DFT results

* scandium indium oxide Sc9In3O2 (space group P-3m1, No. 164): HSE D(E) averaged from about 0.4 eV below to about 0.4 eV above EF 0.748 states/eV per atom
* Mg-Sc-Ru-Al compound MgSc2Ru4Al (space group P4/mmm, No. 123), neutral Sc antisite on the Mg site (Sc_Mg), 32-atom cell: r²SCAN D(E) averaged from about 0.4 eV below to about 0.4 eV above EF 0.900 states/eV per atom